Computed values

With r2SCAN+U, we obtain for Ti2O3(130) surface [Immm, orthorhombic] (on: cation) (remark: with the H2O split) an adsorption energy of H2O at a cation site of -0.95 eV and an adsorption energy difference (H2O minus NH3) at a metal or metalloid cation site of 0.10 eV.
Calculations on SnAlGaMgN4(101) surface [P-42_1c, tetragonal] with r²SCAN yield a γ_surf of 2.21 J/m2.
Calculations on Al4NiBeO8 [R-3m, rhombohedral] with r2SCAN+U yield a shear modulus G of 124 GPa and an elastic modulus (E) of 311 GPa.
Calculations on HfZr3Sn4O12 [Pc] with r²SCAN yield a shear modulus G of 46 GPa and an elastic modulus (E) of 110 GPa.
Calculations on Ta2Hf5KN8 [P-6m2, hexagonal] with r²SCAN yield a crystallographic density Dx of 12.11 g/cm3, a cohesive energy of 7.02 eV/atom and an electronic DOS g(EF) of 0.204 per eV per atom.
With HSE06, we obtain for Ru4HfBa6CsO18 [R3m, rhombohedral] a calculated Eg^dir of 1.62 eV.
Calculations on Ni2CuAl [P4/mmm] with r²SCAN yield a crystallographic density Dx of 7.69 g/cm3, a formation energy ΔEcp relative to the most competing phases of 17 meV/atom, a cohesive energy of 4.57 eV/atom and an electronic DOS g(EF) of 0.28 per eV per atom.
With r²SCAN, we obtain for SrCu2O2 [I41/amd] an electronic part of the relative permittivity at the r²SCAN level of 5.56.